Computed values

We ran harmonic transition-state theory on optB88-vdW//rev-vdW-DF2 on the reaction Ni(acac)2* → Ni(CH3C(O)CC(CH3)O)(acac)* + H* on Al/Ni-terminated NiAl(110) precovered with 1.2 acac per nm² (1.64 nm² cell, acac: acetylacetonate) (remark: the same calculation in rev-vdW-DF2 missed its lab check on clean surfaces' barriers; the barrier may be far too high, as the path may not begin at the reactant's lowest pose; may be too fast, as any rise to the separated fragments isn't counted) and found that its log10 of the forward rate constant in s⁻¹ (200 °C) is -8.3, its log10 of the forward rate constant in s⁻¹ (300 °C) is -4.7 and its log10 of the forward rate constant in s⁻¹ (400 °C) is -2.1.